hybrid DFT (HSE06) predicts that L12 Ni₃Ge (Pm3̄m, #221) (-3% biaxial strain in the (111) plane) has an atomic volume of 10.6 A^3/atom.
DFT (r2SCAN) predicts that K₂ThCu₂S₄ (C2/m, #12) has an atomic volume of 23.2 A^3/atom.
r2SCAN+SOC gives Ga₄AlP₃NSb (Cm, #8) a theoretical VBM–CBM gap of 0.00 eV.
DFT-PBEsol predicts that Fr2Na6Te3Se (Fmm2) has a lowest Γ-point phonon frequency excluding acoustic modes (imaginary reported as negative) of 29.28 1/cm, an orientationally averaged electronic relative permittivity εr,∞ of 4.485 and an orientationally averaged refractive index in the long-wavelength limit of 2.118.